| Compound | Symmetry | Case | Method | Remark | Result | expt. |
|---|---|---|---|---|---|---|
| Al3O4F | Cmcm | - | r²SCAN | - | net magnetic moment μ 0.00 μB per atom | - |
| YPdAl | Pnma | - | r²SCAN | - | heat of formation -0.92 eV/atom | - |
| NdThGeTaO8 | I-4 | - | HSE06 | 4f levels left out | calculated E_g (direct) 6.06 eV | - |
| CsTi3O6 | C2/m | - | r²SCAN | - | modulus of rigidity (G) 32 GPa; Young's modulus (Y) 84 GPa | - |
| fluorite-type CoSi2 | Fm-3m | ISPIN = 1 | r²SCAN | - | heat of formation -0.40 eV/atom | CoSi2 (Fm-3m): formation enthalpy = -24.6 kcal/mol, or -0.356 eV/atom (298 K) |
| Zr5As3O (10-12) | P6_3/mcm | - | r²SCAN | - | work function Φ 3.44 eV | - |
| rock-salt MgSe | Fm-3m | - | QSGW | - | QSGW direct band gap 4.75 eV | MgSe (zinc blende, F-43m): band gap = 4.05 eV (300 K) |
| Rb2Si4O9 | P6_3/m | - | HSE06 | - | calculated E_g (direct) 7.10 eV | - |
| BaZnO2 (01-12) | P3_121 | - | r²SCAN | - | surface energy per unit area 0.84 J/m2 | - |
| Cs3WAsSe3 (001) | Pnma | - | r²SCAN | - | ionisation energy 3.60 eV | - |
| Li2CaSiO4 | I-42m | - | r²SCAN+U, scaled to measurement | - | Mn²⁺ luminescence energy from r2SCAN+U 2.25 eV | - |
| Mo2Sb2O11 | P-1 | - | r²SCAN | - | net magnetic moment μ 0.00 μB per atom | - |
| Ga2TeS | Pnnm | - | optB86b-vdW | - | net magnetic moment μ 0.00 μB per atom | - |
| MgCuZn | Imma | (112) surface | r²SCAN | - | work function Φ 4.07 eV | - |
| Ti3NbO6 | R3 | - | r²SCAN | - | modulus of rigidity (G) 73 GPa; Young's modulus (Y) 198 GPa | - |
| RbMgBO3 | P2_13 | - | r²SCAN+U, scaled to measurement | - | Mn²⁺ luminescence energy from r2SCAN+U 1.98 eV | - |